Calculated properties

m-O2Zr, complex of Ti at the Zr position and La at the Zr position (Ti_{Zr}–La_{Zr}), charge -2, spin 1/2, about C1 symmetry, nucleus: Zr with 7 O at 2.05 to 2.32 Å, 3.55 Å from the atom with the most spin
functional: r2SCAN on HSE06 geometries
remark: not checked against measurements
⁹¹Zr quadrupole coupling constant C_Q: -30.2 MHz

ordered Hf0.5Zr0.5O2 (Pc), complex of Si at the Hf position and Si at the Hf position (Si_{Hf}–Si_{Hf}), polar orthorhombic phase, Hf and Zr in alternate (001) planes, charge -1, spin 1/2, about C1 symmetry, nucleus: Zr with 8 O at 2.15 to 2.62 Å, with the most spin
functional: HSE06
remark: not checked against measurements; this charge is never the stable one
⁹¹Zr quadrupole coupling constant C_Q: 50.7 MHz
EFG asymmetry parameter η: 0.62

ZrSiO4 (I41/amd), La on Zr's site next to a vacancy of O, charge +2, spin 1/2, about C1 symmetry, nucleus: Zr with 8 O at 2.05 to 2.31 Å, 2.12 Å from the atom with the most spin
functional: DD-PBE0 on HSE06 geometries
remark: the defect's images may have set the spin's place
⁹¹Zr quadrupole coupling constant C_Q: -21.9 MHz
Voronoi spin population of the atom: -0.014 electrons